First-principles data

## MgTi2O4 in Cmcm
revPBE results
atomic volume: 10.2 A^3/atom

## MgPbCSe in R3m, neutral C-on-Se antisite, 28-atom cell, from the pure elements
PET-MAD-S 1.6 (machine-learned potential) results
defect formation energy: 4.14 eV

## Ga4AlP2As3 in R3m
DFT-PBEsol results
calculated VBM–CBM gap: 0.87 eV

## alumina in R-3, germanium replacing aluminum (Ge_Al) (site 1 of 3), doped with 25% germanium
PBE0 results
calculated energy separation between the highest filled and lowest empty states: 1.326 eV
total magnetic moment per cell: 0.997 μB
max. atomic spin moment ms: 0.371 μB

## In3Al2P4Sb in Cm
DFT-PBE results
directionally averaged hole effective mass (harmonic mean): 0.323 m_0

## TaW2Mo2N5 in P-6m2, neutral vacant molybdenum site (Va_Mo), 40-atom cell, chemical potentials of the pure elements
DFT-PBEsol results
remark: doubtful: it includes the strain energy of another functional's geometry
defect formation energy: 0.05 eV

## CsHgSb in P63/mmc, Te substituting for Sb, 1 in 8
MACE-MPA-0 (machine-learned potential) results
substitution energy E_sub: -0.60 eV

## WSiC2 in P3m1
DFT-PBEsol results
formation energy per atom: 0.29 eV per atom

## lithium iron arsenide in P4/nmm, tin replacing arsenic (Sn_As), 1 out of 8
DFT-PBEsol results
remark: doubtful
density of states within about 0.4 eV of the Fermi energy: 0.612 states/eV per atom
spin polarization ratio near the Fermi energy: -12.88 %
total magnetic moment per cell: 3.618 μB
max. atomic spin moment ms: 1.640 μB

## ThCoSi3 in I4mm, (100) surface, 10.3-Å-thick slab
SevenNet-l3i5 (machine-learned potential) results
E_surf: 1.16 J/m²

## chromium(III) chloride in P3_212, 2D sheet, thickness of 2 layers
DFT (LDA) results
ionization potential: 6.53 eV

## HInO2 in Pmn2_1, (100) surface, 6.6-Å-thick slab
revPBE results
ionization potential: 6.50 eV

## chalcopyrite silver aluminum sulfide
DFT-PBEsol results
formation energy per atom: -0.76 eV per atom

## ordered In0.5Ga0.5As in P3m1, (11-20) surface, 8.4-Å-thick slab
PBE+D3(BJ) results
E_vac − E_CBM: 3.86 eV

## Mg6SnAs in Amm2, silver replacing magnesium (Ag_Mg) (next to 10 Mg and 2 Sn), doped with 8.33% silver
DFT-PBEsol results
density of states within about 0.4 eV of the Fermi energy: 0.359 states/eV per atom

## MgSn2O3 in P2_1/m, (010) surface, 6.0-Å-thick slab
HSE06@PBE results
ionization potential: 5.26 eV

## defect chalcopyrite zinc gallium telluride in I-4, neutral vacant gallium site (Va_Ga) (site 2 of 2), supercell size: 35 atoms
PBE0@PBE results
calculated largest energy gap near the Fermi level: 1.530 eV
calculated energy separation between the highest filled and lowest empty states: 1.530 eV
total magnetic moment per cell: 1 μB
max. atomic spin moment ms: 0.192 μB
expt.: undoped ZnGa2Te4 (defect chalcopyrite, I-4): band gap = 1.35 eV (298 K)

## ordered Mg0.375Cd0.625Se0.25Te0.75 in Cm, antimony replacing tellurium (Sb_Te) (site 6 of 6), 1 out of 18
DFT (LDA) results
a-axis length: 7.676 angstrom
b-axis length: 4.433 angstrom
unit-cell parameter c: 29.26 angstrom
mean dopant-site bond length (CN = 4): 2.712 angstrom
ΔV/V (per-atom volumes): -0.184 %

## HgGeSe2 in Pmn2_1, (100) surface, 3.9-Å-thick slab
PW91 results
remark: doubtful: it includes the strain energy of another functional's geometry
E_surf: 0.08 J/m²

## Si2CGe in P3m1, nitrogen replacing carbon (N_C), 1 out of 9
DFT-PBEsol results
remark: doubtful: it includes the strain energy of another functional's geometry
substitution energy E_sub: -0.42 eV

## ordered HfNi4As1.5P0.5 in Amm2
DFT-PBEsol results
formation energy per atom: -0.63 eV per atom

## ordered LaAl0.5Ga0.5O3 in R-3
DFT (r2SCAN) results
remark: doubtful
directionally averaged hole effective mass (harmonic mean): 1.671 m_0

## LaFe4Sb12 in Im-3
DFT-PBE results
max. atomic spin moment ms: 0.132 μB

## Ta, (110) film, about 14 Å thick, with Mo for the outermost Ta
DFT-PBEsol results
density of states within about 0.2 eV of the Fermi energy: 1.177 states/eV per atom